Calculated properties

- Si dangling bond (backed by two Si and one O) with added SH near the interface of HfO2/SiO2 on Si(001), 0.5 Å into the Si from interface 4, the lower (001) face of Si against SiO2: HSE (remark: one site in one model; shallow levels aren't counted; a lower structure may be missing; its depth differs with its charge) most stable charge state over the full Si bandgap 0.00 e
- N dangling bond (backed by two Si) with added OH near the interface of Si4O5N2 on Si(001), 4.5 Å into the amorphous Si4O5N2 from interface 2: HISS (remark: one site in one model; shallow levels aren't counted; a lower structure may be missing) most stable charge state over the full Si bandgap 0.00 e
- Al on Si's site with added H near the interface of SiO2 on Si(001), 3.6 Å into the Si from interface 1: TASK (remark: one site in one model; shallow levels aren't counted) most stable charge state over the full Si bandgap 0.00 e
- Si₂N dangling-bond center near the Si(001)–Si3N4 interface after F addition, 4.1 Å into the amorphous Si3N4 from interface 2: HISS (remark: one site in one model; shallow levels aren't counted; a lower structure may be missing) most stable charge state over the full Si bandgap 0.00 e
- near-interfacial In_Si defect with H incorporated in HfO2-on-Si(001), 3.0 Å into the Si from interface 1, the upper (001) face of Si against HfO2: HISS (remark: one site in one model; shallow levels aren't counted; its depth differs with its charge) most stable charge state over the full Si bandgap 1 e